When trigonal HfSiTe (hafnium silicon telluride) (P-3m1) is calculated with r2SCAN+D4, the calculated density is 7.97 g/cm^3, the formation energy with respect to competing phases is 155 meV per atom and the density of states at the Fermi energy is 0.24 per eV per atom. Experimentally, HfSiTe (P4/nmm) has a density of 8.47 g/cm³ (calculated from lattice parameters). We ran r2SCAN on Cd4PtO6 (R-3c) and found that its calculated density is 8.39 g/cm^3, its formation energy with respect to competing phases is 133 meV per atom and its cohesive energy per atom is 3.45 eV per atom. We ran r2SCAN on cubic Al4 Re24 Ta1 (I-43m) (spin-restricted) and found that its calculated density is 18.06 g/cm^3, its cohesive energy per atom is 7.15 eV per atom and its density of states at the Fermi energy is 0.514 per eV per atom. We ran r2SCAN on awaruite (FeNi3) and found that its calculated density is 8.87 g/cm^3, its formation energy with respect to competing phases is -29 meV per atom, its cohesive energy per atom is 4.79 eV per atom and its density of states at the Fermi energy is 0.61 per eV per atom. When NaCaAlGeO5 (P21) is calculated with r2SCAN, the calculated density is 3.85 g/cm^3, the formation energy with respect to competing phases is 118 meV per atom and the cohesive energy per atom is 5.32 eV per atom. When hexagonal B3 C3 N2 (P-6m2) is calculated with r2SCAN, the calculated density is 2.02 g/cm^3 and the cohesive energy per atom is 6.95 eV per atom. When tetragonal Al1 F1 O4 Sr3 (P4/nmm) is calculated with r2SCAN+rVV10, the calculated density is 4.95 g/cm^3, the formation energy with respect to competing phases is 28 meV per atom and the cohesive energy per atom is 5.80 eV per atom. We ran r2SCAN+rVV10 on tetragonal Al1 Be1 Cu1 Te4 Zn1 (I-4) and found that its calculated density is 5.38 g/cm^3, its formation energy with respect to competing phases is 6 meV per atom and its cohesive energy per atom is 3.37 eV per atom. When AlSi2C2N (Cmc21) is calculated with r2SCAN, the calculated density is 3.23 g/cm^3, the formation energy with respect to competing phases is 84 meV per atom and the cohesive energy per atom is 6.15 eV per atom. When trigonal Cu2 In5 Ni1 Sn1 (P3m1) is calculated with r2SCAN, the calculated density is 7.96 g/cm^3, the formation energy with respect to competing phases is 6 meV per atom, the cohesive energy per atom is 3.18 eV per atom and the density of states at the Fermi energy is 0.35 per eV per atom. We ran r2SCAN on monoclinic C6 Ce1 Th2 (C2/c) and found that its calculated density is 8.04 g/cm^3, its formation energy with respect to competing phases is 0 meV per atom, its cohesive energy per atom is 7.20 eV per atom and its density of states at the Fermi energy is 0.51 per eV per atom. We ran r2SCAN on cubic lead titanate and found that its calculated density is 8.26 g/cm^3, its formation energy with respect to competing phases is 30 meV per atom and its cohesive energy per atom is 5.72 eV per atom. Experiment gives PbTiO3 (P4mm) a density of 7.9 g/cm³ (single crystal).